r2SCAN+rVV10, averaged at 300 K run on TlGa(SO4)2F2 in P2_1/c finished: average effective mass of holes = 3.12 m0
r2SCAN+rVV10, averaged at 300 K run on Ge5O(AsO4)6 in R-3c finished: average effective mass of holes = 8.67 m0
r2SCAN+rVV10, without spin-orbit coupling, averaged at 300 K, over all directions run on Sr4BiO7 in P2_1 finished: average effective mass of holes = 4.51 m0
r2SCAN+rVV10, averaged at 300 K run on cubic silicon nitride finished: average effective mass of holes = 0.88 m0
r2SCAN+rVV10, averaged at 300 K run on clinopyroxene magnesium metagermanate finished: average effective mass of holes = 2.13 m0
r2SCAN, averaged at 300 K, over all directions run on lithium metathioborate (LiBS2) in I-42d finished: average effective mass of holes = 0.55 m0
r2SCAN+rVV10, averaged at 300 K run on Zn4Ta2O9 in P-3c1 finished: average effective mass of holes = 1.61 m0
r2SCAN+rVV10, without spin-orbit coupling, averaged at 300 K, over all directions run on Cs3K(TeO3)2 in P321 finished: average effective mass of holes = 2.76 m0
r2SCAN+rVV10, without spin-orbit coupling, averaged at 300 K, over all directions run on arsenic trisulfide (As2S3) in P6_3cm finished: average effective mass of holes = 1.54 m0
r2SCAN+rVV10, averaged at 300 K run on PbGaF7 in P2_1/c finished: average effective mass of holes = 19.51 m0
r2SCAN+rVV10, averaged at 300 K run on SbAsO5 in C2 finished: average effective mass of holes = 3.16 m0
r2SCAN+rVV10, without spin-orbit coupling, averaged at 300 K, over all directions run on silicon disulfide (SiS2) in P2_1/c finished: average effective mass of holes = 2.12 m0
r2SCAN+rVV10, without spin-orbit coupling, averaged at 300 K, over all directions run on PrLuO3 in Pnma finished: average effective mass of holes = 2.06 m0
r2SCAN+rVV10, without spin-orbit coupling, averaged at 300 K, over all directions run on Pr4PdO7 in C2/m finished: average effective mass of holes = 1.96 m0
r2SCAN, without spin-orbit coupling, averaged at 300 K, over all directions run on AlCrO3 in R3c finished: average effective mass of holes = 5.02 m0
r2SCAN, averaged at 300 K, over all directions run on AlSbSiO6 in P42nm finished: average effective mass of holes = 1.38 m0
r2SCAN+rVV10, without spin-orbit coupling, averaged at 300 K, over all directions run on Rb4Bi2Si2O7(CO3)2 in C2 finished: average effective mass of holes = 3.50 m0
r2SCAN+rVV10, averaged at 300 K run on SiBAsO6 in P2_1 finished: average effective mass of holes = 23.32 m0
r2SCAN, averaged at 300 K, over all directions run on Si16C15N in Pm finished: average effective mass of holes = 0.92 m0
r2SCAN+rVV10, without spin-orbit coupling, averaged at 300 K, over all directions run on wurtzite magnesium telluride finished: average effective mass of holes = 1.33 m0
r2SCAN+rVV10, without spin-orbit coupling, averaged at 300 K, over all directions run on BaSrCdMoO6 in P2_1 finished: average effective mass of holes = 1.68 m0
r2SCAN, averaged at 300 K, over all directions run on lithium thiogallate (LiGaS2) in I-42d finished: average effective mass of holes = 0.97 m0
r2SCAN, without spin-orbit coupling, averaged at 300 K, over all directions run on Ag16Hg7PdGe8S32 in P1 finished: average effective mass of holes = 4.75 m0
r2SCAN+rVV10, averaged at 300 K run on ScSbO4 in P2_1/c finished: average effective mass of holes = 1.92 m0
r2SCAN+rVV10, averaged at 300 K run on cadmium hydroxyfluoride (Cd(OH)F) in P6_3mc finished: average effective mass of holes = 2.65 m0
r2SCAN, averaged at 300 K, over all directions run on CaCu2O2 in I4_1/amd finished: average effective mass of holes = 1.69 m0
r2SCAN, averaged at 300 K, over all directions run on Ag2MgGeS4 in I-4 finished: average effective mass of holes = 2.03 m0
r2SCAN+rVV10, averaged at 300 K run on aluminum antimonate (AlSbO4) in I4_1md finished: average effective mass of holes = 1.46 m0
r2SCAN+rVV10, averaged at 300 K run on Mg9CdZn10O20 in Pm finished: average effective mass of holes = 4.14 m0
r2SCAN+rVV10, without spin-orbit coupling, averaged at 300 K, over all directions run on Be6CdH12 in R-3 finished: average effective mass of holes = 1.79 m0
r2SCAN, averaged at 300 K, over all directions run on BiGaO3 in Cmc21 finished: average effective mass of holes = 2.98 m0
r2SCAN+rVV10, averaged at 300 K run on lithium tellurate (Li2TeO4) in C2/c finished: average effective mass of holes = 3.36 m0